First-principles data

HSE06 ΔSCF on r2SCAN+rVV10 geometries run on α-cristobalite SiO2(101) surface with 4.9 single silanol groups per nm², surface O atom (bonded to Si, and to Hf of the adsorbate; 0.3 Å below the adsorbate-free surface's top heavy atom) beside the adsorbed product of the step O-H* + Hf(NEt2)4 → O-Hf(NEt2)3* + HNEt2, adsorbed at an areal density of 0.61/nm² (remark: its lab check passed, but had no case like this; the product may have lower forms) finished: O 1s core-electron binding energy (CEBE) from the adsorbate-free substrate's vacuum level on a scale anchored to one measured line = 536.23 eV, oxygen 1s core-electron binding energy shift (ΔCEBE) from the same level in the substrate = -1.72 eV
r2SCAN ΔSCF on r2SCAN+rVV10 geometries run on hydroxylated monoclinic HfO2(-111) surface (2.3 terminal OH/nm², 2.3 bridging OH/nm²), surface O atom (bonded to 3 Hf, and to Mo of the adsorbate; 1.1 Å below the adsorbate-free surface's top heavy atom) beside the adsorbed product of the step O-H* + MoOCl4 → O-MoOCl3* + HCl, adsorbed at an areal density of 0.76/nm² (remark: its lab check passed, but had no case like this; the product may have lower forms) finished: O 1s core-electron binding energy (CEBE) from the adsorbate-free substrate's vacuum level on a scale anchored to one measured line = 535.23 eV, oxygen 1s core-electron binding energy shift (ΔCEBE) from the same level in the substrate = 0.03 eV, ΔBE_initial(O 1s) vs. substrate peak = 0.13 eV, O 1s core-level shift from the substrate line (final-state part only) = -0.10 eV